Computed values

RPBE predicts that ZrPtSi₄ (Amm2, no. 38) has a density of states within about 0.2 eV of the Fermi level of 0.468 states/eV per atom.
LDA predicts that cubic Laves phase NaAu₂ has a density of states within about 0.2 eV of the Fermi level of 0.244 states/eV per atom.
PBEsol gives Hf2Nb3N5 (R-3m) (remark: doubtful) a density of states within about 0.2 eV of the Fermi level of 0.389 states/eV per atom.
PBE gives bcc Fe a density of states within about 0.2 eV of the Fermi level of 0.966 states/eV per atom, a mean Fermi velocity of 3.966 10⁵ m/s, a spin polarisation near the Fermi level of 45.80 %, a shear modulus (Hill average) of 82.78 GPa, a Young's modulus (Hill average) of 217.1 GPa and an elastic constant C11 of 277.9 GPa. In experiments on it, the shear modulus is 80 GPa (99.9+% purity), the Young's modulus is 211 GPa (electrolytic iron) and the C11 is 226 GPa (α, 298 K).
RPBE gives YScSb₄ (Amm2, no. 38) a density of states within about 0.2 eV of the Fermi level of 0.536 states/eV per atom.
PBEsol gives W₇Mo (P4̄m2, no. 115) (remark: doubtful) a density of states within about 0.2 eV of the Fermi level of 0.399 states/eV per atom.
r2SCAN predicts that AgCu₂Ga (F4̄3m, no. 216) has a density of states within about 0.2 eV of the Fermi level of 0.254 states/eV per atom and a mean Fermi velocity of 12.78 10⁵ m/s.
r2SCAN predicts that LaFe₂P₂ (I4/mmm, no. 139) has a density of states within about 0.2 eV of the Fermi level of 0.694 states/eV per atom.
PBEsol gives ErHfC4 (Pmmm) (+1.5% biaxial strain in the (010) plane, other dimensions held) a density of states within about 0.2 eV of the Fermi level of 0.900 states/eV per atom, a spin polarisation near the Fermi level of -78.66 %, a largest spin moment on one atom of 2.351 μB, an energy relative to the unstrained cell of 7.335 meV/atom and a mean in-plane stress, positive in tension of 7.613 GPa.
PBEsol gives La₃Si₂ (P4/mbm, no. 127) (under an applied pressure of 4 GPa) a density of states within about 0.2 eV of the Fermi level of 1.095 states/eV per atom.
PBEsol gives MnFePd₃Ni₃ (P4mm, no. 99) ((001) biaxial strain, ε = -1.5%) a density of states within about 0.2 eV of the Fermi level of 0.683 states/eV per atom, a spin polarisation near the Fermi level of -37.37 %, a largest spin moment on one atom of 3.606 μB, an energy relative to the unstrained cell of 4.679 meV/atom and a mean in-plane stress, positive in tension of -3.894 GPa.
optB88-vdW predicts that TaWS4 (P-6m2) has a density of states within about 0.2 eV of the Fermi level of 0.397 states/eV per atom.